First-principles data

With HSE06, we obtain for Ti4Fe2PdPtSb4 (I-4, No. 82) a ρ of 8.456 g/cc, a mean nearest-neighbour (NN) spacing of 2.552 Å, an a-axis lattice constant of 6.011 Å, a length of lattice vector c of 11.87 Å, an average distance from Pt to its 8 nearest neighbors of 2.652 Å and an average distance from Pd to its 8 nearest neighbors of 2.647 Å.
With r2SCAN, we obtain for HfTi3Ni2Si4 (Amm2, No. 38) a ρ of 6.459 g/cc, a mean nearest-neighbour (NN) spacing of 2.411 Å, an a-axis lattice constant of 3.921 Å, a length of lattice vector b of 8.406 Å, a length of lattice vector c of 8.607 Å and an average distance from Ti to its 15 nearest neighbors of 2.883 Å.